WPd₂Ag intermetallic (P4/mmm, no. 123), at 16 GPa; PBEsol; calculated E_gap 0.00 eV
lithium iron iodide (LiFeI₄) (P2/m, no. 10), spins alternating (100) planes; r2SCAN+rVV10 (remark: doubtful: a label or description may not fit the structure that was computed); calculated E_gap 0.21 eV